First-principles data

## MgCuSb [Pnma], (210) surface
PET-MAD, on a structure that it relaxed and DFT didn't results
adsorption energy of Cl by a learned potential, which relaxed the structure: -1.69 eV

## HfIr2Pt [C2/m, monoclinic]
r2SCAN meta-GGA results
density: 20.33 g/cm³
energy above competing phases: -3 meV/atom
cohesive energy: 7.54 eV/atom
states at Fermi level: 0.38 per eV per atom